DFT results

At the DFT-LDA level, zinc-blende InP in F-43m shows a longitudinal wave velocity of the polycrystalline aggregate of 4.895 km s⁻¹, a polycrystalline transverse sound velocity of 2.646 km s⁻¹ and a Debye characteristic temperature from elastic data of 301.1 K. In experiments on it, the longitudinal speed of sound is 5.16 km/s, the transverse speed of sound is 3.1 km/s and the Debye temperature is 321 K (zincblende, 0 K). At the HSE level, a neutral vacant tellurium site in Mg₂CdTeO₆ in #146 (supercell size: 40 atoms) shows a calculated E_LUMO − E_HOMO of 2.231 eV, a total spin moment ms of the cell of 6 μB and a largest local spin magnetic moment μ_spin of 0.755 μB. At the HSE12 level, the (100) surface plane of SrSbO₂Cl in #63 (thickness t = 8.5 Å) shows an E_vac − E_CBM of 3.57 eV. According to r²SCAN, selenium at the bromine position (site 2 of 2) in Fr₅AuBr₄ in #69 (substituted fraction x = 1/12) has a substitution energy of 2.96 eV. At the HSEsol level, BaScP₂O₈ in #164 shows a DOS near EF (about ±0.4 eV) of 0.568 states/eV per atom. According to r2SCAN+D3(BJ)-ATM, bismuth at the sulfur position in β-mercuric sulfide (substituted fraction x = 1/16) has a calculated E_LUMO − E_HOMO of 0.000 eV. At the rVV10 level, a free-standing 2D crystal of VSb₃Se₈ in #166 (2-layer) (remark: doubtful) shows a DOS near EF (about ±0.2 eV) of 0.450 states/eV per atom and a spin polarisation in the vicinity of the Fermi level of 31.52 %. According to DFT-LDA, the (100) surface of TaCoNi in I4mm (6.2 Å film) (remark: doubtful: it includes the strain energy of another functional's geometry) has a surface formation energy of 3.40 J/m^2. According to r²SCAN, aluminum at the gallium position in Ti₄Ru₅Ga in #123 (substituted fraction x = 1/4) has a DOS near EF (about ±0.4 eV) of 0.276 states/eV per atom. At the GGA-PBEsol level, Cd₂Pt₃Si in #166 (remark: doubtful: the average over energy may be far from the value at the Fermi level itself, and can even change the other way) shows a DOS near EF (about ±0.4 eV) of 0.270 states/eV per atom. According to HSE12, HgTlCl in P4/nmm has a calculated band gap of 0.00 eV. According to rVV10, neutral tin on the sulfur site (site 2 of 5) in Hf₂Sn₂S₅Se₃ in #6 (24-atom cell, μi = μi(pure element)) (remark: doubtful: the cells may differ in a second way, such as a distortion that only some of them made, so their differences needn't come from the stated change) has a ΔEf of 3.31 eV. According to HSE, BaIrPdO₆ in #149 (remark: doubtful: it includes the strain energy of another functional's geometry) has a formation energy of -1.05 eV per atom. At the GGA-PBEsol level, the (11-20) surface of Mg2Cd2Se3Te in R3m (8.7 Å film) shows an ionization potential (IP) of 5.70 eV. According to HSE, Cs₃Ag₂I in #15 has a formation energy of -0.50 eV per atom. According to PET-MAD-S 1.6 (machine-learned potential), La2HfZrPt2 in Ibam (remark: without LO-TO splitting) has a maximum zone-center phonon frequency (no LO-TO splitting) of 205 cm⁻¹. At the SevenNet-l3i5 (machine-learned potential) level, ScMoCr4 in F-43m shows a modulus of rigidity (Hill average) of 53.54 GPa, a VRH Young's modulus of 147.9 GPa, an elastic stiffness constant C11 of 267.8 GPa, an elastic stiffness constant C12 of 177.8 GPa, an elastic stiffness constant C44 of 60.16 GPa and a νH of 0.381. At the r²SCAN level, bismuth at the tellurium position in SrLaAgS₂Te in #63 (16.7% Bi-doped) (remark: doubtful: the k-mesh, or the interpolation on it, may be too coarse) shows a calculated widest band gap in the vicinity of the Fermi level of 0.878 eV. According to WC, chlorine at the oxygen position (4-fold site) in MgCuVO₄ in #63 (substituted fraction x = 1/16) (remark: doubtful: it includes the strain energy of another functional's geometry) has a substitution energy of 2.90 eV. According to PET-MAD-S 1.6 (machine-learned potential), SrCaGe in P-62m has a lowest zone-centre optic mode frequency (negative when imaginary) of 85.39 cm⁻¹. According to GGA-PBEsol, a neutral vacant radium site in Ra₂MnF₆ in #164 (supercell size: 27 atoms) has a total spin moment ms of the cell of 13 μB. At the HSE level, the (110) surface plane of Sc₄NbCo₅ in #123 (thickness t = 8.7 Å) shows a work function of 4.16 eV. According to DFT-LDA, a thin film exposing the (110) face of TiNb (with a thickness of about 10 Å) has a calculated band gap of 0.00 eV. At the HSE level, a free-standing 2D crystal of HfSnPtSe₆ shows a calculated widest band gap in the vicinity of the Fermi level of 1.602 eV and a calculated E_LUMO − E_HOMO of 1.602 eV.